r2SCAN+rVV10 gives the reaction La-O + NH3 → La-NH2 + H-O of one molecule with one La-O bond in vitreous La2Si2O7 (at one 2.43 Å bond picked as typical, with the attacked La bonded to 8 O, and the leaving O to 1 Si and 2 La at angles of 108° and 157° to the bond, before the molecule comes) (remark: a learned potential made the glass) a Bader effective charge of the La being attacked of 2.26 e and a Bader charge q(O) of the leaving atom of -1.55 e.